Computed values

Pb2MgSTeSe in Cm | PBEsol | direction-averaged hole mass mh (harmonic mean) 0.264 mₑ | G_VRH 22.84 GPa | VRH Young's modulus 59.27 GPa | Poisson's ratio (Hill) 0.298 | polycrystalline longitudinal sound velocity 3.358 km s⁻¹
kesterite Cu2ZnGeS4 | r²SCAN+D3(BJ) | direction-averaged hole mass mh (harmonic mean) 0.457 mₑ
Pb3SeO6 in R-3, #148, keeping the Ba3SeO6 lattice | r2SCAN | direction-averaged hole mass mh (harmonic mean) 0.939 mₑ
Pb2HgTe2Cl2 in C2/m, #12 | PBEsol (remark: doubtful) | direction-averaged hole mass mh (harmonic mean) 0.846 mₑ
CdS in P3m1, #156 | WC | direction-averaged hole mass mh (harmonic mean) 0.301 mₑ; vs experiment: CdS (P63mc): hole mass = 0.8 m_e (300 K)
CSe2 in P42/mnm | SOGGA (remark: doubtful) | direction-averaged hole mass mh (harmonic mean) 0.967 mₑ
SiH8 in I-4m2, #119, 1 GPa | GLLB-SC | direction-averaged hole mass mh (harmonic mean) 2.809 mₑ
Ba3Ti2O7 in Imm2, #44, -1% biaxial strain parallel to (010) | SG4 (remark: doubtful) | direction-averaged hole mass mh (harmonic mean) 1.200 mₑ
MgZn3Se4 in Cc, #9 | PBEsol | direction-averaged hole mass mh (harmonic mean) 0.332 mₑ | total energy minus that of the Cm configuration in which 42% of pairs are unlike -1.339 meV per atom
Zn6S5Se in R3m, #160 | r2SCAN | direction-averaged hole mass mh (harmonic mean) 0.457 mₑ
Sn6H16O4P2 in P-1, #2, +0.75% biaxial strain parallel to (100) | r²SCAN+D3(BJ) | direction-averaged hole mass mh (harmonic mean) 1.403 mₑ | total energy per atom referenced to zero strain 0.080 meV per atom | mean in-plane normal stress in the tension-positive convention 0.190 GPa
Na2HCl in P4/mmm, #123 | LDA | direction-averaged hole mass mh (harmonic mean) 1.134 mₑ | G_VRH 18.29 GPa | VRH Young's modulus 45.24 GPa | elastic tensor component C11 53.50 GPa | elastic tensor component C12 22.40 GPa
AgGaO2 in Pna21, -1% biaxial strain in the (100) plane | r2SCAN (remark: doubtful: two programs disagree under PBEsol) | direction-averaged hole mass mh (harmonic mean) 3.395 mₑ
C5H3Cl2HgI2Bi in C2/c, #15 | LDA | direction-averaged hole mass mh (harmonic mean) 2.575 mₑ
Ga2SeS in R3m, #160 | PBEsol+D3 | direction-averaged hole mass mh (harmonic mean) 0.279 mₑ
monoclinic benzene (C6H6), -3% biaxial strain parallel to (001) | r²SCAN+D3(BJ)-ATM (remark: doubtful) | direction-averaged hole mass mh (harmonic mean) 2.225 mₑ
Cs2ScAlC4O12 in P-1, #2 | r2SCAN (remark: doubtful) | direction-averaged hole mass mh (harmonic mean) 3.906 mₑ
KLaTi2O6 in Amm2 | PBEsol (remark: doubtful) | direction-averaged hole mass mh (harmonic mean) 1.185 mₑ
Mg2Zn3SSe4 in R3m, #160 | PBEsol | direction-averaged hole mass mh (harmonic mean) 0.354 mₑ
SrIn2CdCl6 in R3, #146 | r2SCAN | direction-averaged hole mass mh (harmonic mean) 3.565 mₑ | G_VRH 4.35 GPa | VRH Young's modulus 12.25 GPa | elastic tensor component C11 36.21 GPa | elastic tensor component C12 30.01 GPa
KAu2PSe4 in I222 | r2SCAN | direction-averaged hole mass mh (harmonic mean) 0.578 mₑ
C7H9NO2Se in P1, #1 | r²SCAN+D3(BJ) (remark: doubtful) | direction-averaged hole mass mh (harmonic mean) 3.742 mₑ
MgSc2Se4 in P-42m, #111 | r2SCAN (remark: doubtful) | direction-averaged hole mass mh (harmonic mean) 2.041 mₑ
SnAsS3 in R-3, #148, keeping the SnPS3 lattice | LDA | direction-averaged hole mass mh (harmonic mean) 0.662 mₑ